First-principles data

A (101)-oriented surface of La₃Cu₂ [I4/mmm] (slab thickness = 10.7 Å) was studied in DFT (PBEsol), where its surface formation energy equals 1.10 J/m2.

Cl substituting for S (ClS) (site 2 of 3) in a sheet of Sn₅S₆Se₄ (substitution level 1/12) was studied in hybrid DFT (HSE06) (remark: doubtful), where its vacuum work function equals 4.88 eV.

Within MVS, TlAuSe [C2/m] (remark: doubtful: the average over energy may be far from the value at the Fermi level itself, and can even change the other way) is found to have a density of states within about 0.4 eV of the Fermi energy of 0.119 states/eV per atom.

Cd4SeS2Te [Cm] was studied in Stillinger-Weber (force field), where its cell volume per atom equals 27.7 Å^3/atom.

A (10-10)-oriented surface of Hf₂Si [P-62m] (slab thickness = 18.8 Å) was studied in vdW-DF2 (remark: doubtful: it includes the strain energy of another functional's geometry), where its surface formation energy equals 1.90 J/m2.

Within DFT (PBEsol), Ga substituting for Al (GaAl) in Pu₃Al [P4mm] (substitution level 1/8) is found to have a unit-cell edge length a of 4.561 angstrom, a unit-cell edge length c of 3.757 angstrom, an average of the 12 shortest interatomic distances from the doping site of 3.073 angstrom and a volumetric strain based on volume per atom of -0.025 %.

Ca₂Pt₄CuGe₃ [P-4m2] was studied in hybrid DFT (HSE06), where its density of states within about 0.4 eV of the Fermi energy equals 0.398 states/eV per atom.

Within hybrid DFT (HSE06), a (110)-oriented surface of wolframite-type ScTaO₄ [P2/c] (slab thickness = 11.0 Å) is found to have a conduction band minimum below the vacuum level of 2.55 eV.

Ti2Ru3Ga [P4/mmm] was studied in hybrid DFT (HSE06) (remark: doubtful), where its density of states within about 0.4 eV of the Fermi energy equals 0.286 states/eV per atom.

CuAlTe₂ [I-42d] was studied in hybrid DFT (HSE06), where its theoretical largest gap near E_F equals 2.185 eV and its theoretical energy gap between occupied and unoccupied states equals 2.185 eV. Experimentally, CuAlTe2 (I-42d) has a band gap of 2.06 eV (approximate).

Within r2SCAN+SOC, Pd substituting for Ir (PdIr) in IrO₂ [Pa-3] (substitution level 1/16) is found to have a density of states within about 0.4 eV of the Fermi energy of 0.575 states/eV per atom.

Within DFT (PBEsol), MoNiB2 [P21/m] is found to have a Debye temperature from elastic wave velocities of 722.4 K.

W substituting for Al (WAl) (next to 8 Al and 4 Ti) in HfGa2-type TiAl₂ (substitution level 1/16) was studied in DFT (r2SCAN), where its unit-cell edge length a equals 3.962 angstrom, its unit-cell edge length c equals 24.05 angstrom, its average of the 12 shortest interatomic distances from the doping site equals 2.779 angstrom and its volumetric strain based on volume per atom equals 0.165 %.

Within DFT (r2SCAN), a (111)-oriented surface of Sc₆Al₂O [Fm-3m] (slab thickness = 15.2 Å) is found to have a density of states within about 0.2 eV of the Fermi energy of 1.114 states/eV per atom.

A neutral vacancy on the B sublattice (v_B) in AlB2-type VB₂ [P6/mmm] (supercell of 24 atoms, under boron-rich conditions) was studied in DFT (r2SCAN), where its defect formation enthalpy ΔH_f equals 0.88 eV.

Within EV93, Zr₄Co₇Ge₆ [Im-3m] is found to have a density of states within about 0.4 eV of the Fermi energy of 0.575 states/eV per atom.

Within hybrid DFT (HSE06), a (110)-oriented surface of MnRuIrGe [F-43m] (slab thickness = 8.5 Å) is found to have a vacuum work function of 4.58 eV.

The (11-20) surface of ZrAuIn [P63/mmc] (4.8 Å film) was studied in DFT (PBEsol), where its vacuum work function equals 4.37 eV.

Within DFT (PBEsol), HfNb2N [P4/nmm] is found to have a cell volume per atom of 14.7 Å^3/atom.

A (100)-oriented surface of CaTl₂I₄ [C2/m] (slab thickness = 13.0 Å) was studied in DFT (r2SCAN) (remark: doubtful: the cells may differ in a second way, such as a distortion that only some of them made, so their differences needn't come from the stated change), where its ionization potential equals 6.12 eV.

Within DFT (PBEsol), BaSrPdGa [R3m] is found to have a formation energy from the elements of -0.51 eV atom⁻¹.

Fe substituting for Nb (FeNb) in NbSi₄C₅ [P3m1] (substitution level 1/7) was studied in hybrid DFT (HSE06), where its density of states within about 0.4 eV of the Fermi energy equals 0.066 states/eV per atom, its total spin moment per cell equals 0.000 μB and its largest local magnetic moment (spin contribution) equals 3.182 μB.

Within hybrid DFT (HSE06), Zn substituting for Al (site 7 of 8) in Al8P7As [Pm] (1 in 32) is found to have a theoretical largest gap near E_F of 2.019 eV and a theoretical energy gap between occupied and unoccupied states of 0.000 eV.

A (100)-oriented surface of La₂TaN₃O [Immm] (slab thickness = 9.9 Å) was studied in HISS, where its theoretical band gap equals 2.13 eV.